Simulation summary

Crystal, Symmetry, Theory, Remark, Result, observed
RbAg5F8, "C2/m, #12", hybrid DFT (HSE06), -, "calculated smallest direct band-gap energy Eg,dir 0.37 eV", -
Tl3Pm2AcTe6, "C2/m, #12", r2SCAN+rVV10, 4f levels left out, "calculated smallest direct band-gap energy Eg,dir 1.75 eV; calculated band gap with SOC 0.85 eV; calculated smallest same-k valence-to-conduction gap with SOC 1.56 eV", -
BaSnS2, "P21/m, #11", hybrid DFT (HSE06), -, "calculated smallest direct band-gap energy Eg,dir 1.38 eV; calculated band gap with SOC 1.30 eV; calculated smallest same-k valence-to-conduction gap with SOC 1.35 eV", "BaSnS2 (monoclinic, P21/c): band gap = 2.4 eV"
Rb2SeBr2Cl4, "I4/mmm, #139", hybrid DFT (HSE06), -, "calculated smallest direct band-gap energy Eg,dir 3.06 eV; calculated band gap with SOC 2.55 eV", -
Mn2Fe3Sb(PO4)6, "R3, #146", hybrid DFT (HSE06), -, "calculated smallest direct band-gap energy Eg,dir 3.51 eV; calculated band gap with SOC 3.49 eV", -
BaAg2GeTe3S, "P1, #1", hybrid DFT (HSE06), -, "calculated smallest direct band-gap energy Eg,dir 0.63 eV; calculated band gap with SOC 0.65 eV; calculated smallest same-k valence-to-conduction gap with SOC 0.65 eV", -
LiPtF5, "C2/c, #15", hybrid DFT (HSE06), -, "calculated smallest direct band-gap energy Eg,dir 2.68 eV; calculated band gap with SOC 2.73 eV; calculated smallest same-k valence-to-conduction gap with SOC 2.73 eV", -
Na2Mg3Cl8, "R-3m, #166", hybrid DFT (HSE06), -, "calculated smallest direct band-gap energy Eg,dir 6.64 eV; calculated band gap with SOC 6.57 eV", -
Ag2P7, "C2/m, #12", hybrid DFT (HSE06), -, "calculated smallest direct band-gap energy Eg,dir 1.61 eV; calculated band gap with SOC 1.58 eV", -
AgAl2Te3I, "Cm, #8", hybrid DFT (HSE06), -, "calculated smallest direct band-gap energy Eg,dir 2.05 eV; calculated band gap with SOC 1.99 eV; calculated smallest same-k valence-to-conduction gap with SOC 1.99 eV", -
KSnH3, "P21/m, #11", hybrid DFT (HSE06), -, "calculated smallest direct band-gap energy Eg,dir 2.66 eV; calculated band gap with SOC 2.60 eV; calculated smallest same-k valence-to-conduction gap with SOC 2.65 eV", -
Tl2HfSnS5, Cmc21, r2SCAN+rVV10, -, "calculated smallest direct band-gap energy Eg,dir 0.95 eV; calculated band gap with SOC 0.93 eV", -